Computed values

| compound | case | theory | remark | magnitude of the negative IR difference peak per cell, as the intensity of one line of equal height [km/mol] |
|---|---|---|---|---|
| amorphous InGaZnO4 surface with 6.9 OH groups per nm² | loss peak (mostly the antisymmetric C-H stretch of CH3 bonded to C) in the infrared difference spectrum (after less before, reacting groups only, field normal to the surface, 20 cm-1 line width) of the step O-SiH2(NEt2)* + H2O → O-SiH2(OH)* + HNEt2 (earlier: SiH2(NEt2)2 binds at O-H and loses NEt2 as HNEt2), 1.2 nm² cell | r2SCAN+rVV10 | not checked against measurements; one small patch, and a learned potential made the glass; the product may have lower forms | 36 |
| OH-terminated α-cristobalite SiO2(101) with 4.9 single Si-OH groups per nm² | loss peak (mostly the antisymmetric deformation of CH3 bonded to N) in the infrared difference spectrum (after less before, reacting groups only, field normal to the surface, 20 cm-1 line width) of the step O-Hf(C5H5)(NMe2)(OH)* + H2O → O-Hf(C5H5)(OH)2* + HNMe2 (earlier: HfCp(NMe2)3 binds at O-H and loses NMe2 as HNMe2, then H2O replaces the grafted group's NMe2 with OH, releasing HNMe2), 1.6 nm² cell | r2SCAN+rVV10 | not checked against measurements; the product may have lower forms | 2.9 |